DFT results

[PET-OMat-S (machine-learned potential)] cubic Co2NiGe in Fm-3m, #225: lowest q = 0 optical phonon frequency ν_opt (minus sign if imaginary) = 181.0 cm-1
[DFT (PBEsol)] TiMoN2 in P-6m2, Sb substituting for Mo, 25% Sb: average DOS within approximately ±0.4 eV of the Fermi level = 0.418 states/eV per atom